Rb3SbTe3 (R3m) / DFT-HSE06 / calculated band gap: 1.8 eV
AgPtTi (I4mm, no. 107) / HSE12s / calculated band gap: 0.0 eV
Al₂TeSSe (Cc) / DFT-HSE06 / calculated band gap: 3.3 eV
ScPt2Si2 (I4/mmm), on the lattice of ScNi2Si2 / HISS / calculated band gap: 0.0 eV